Calculated properties

Li7ONTe (Ima2, #46); r2SCAN; mean atomic volume 12.4 Å³ per atom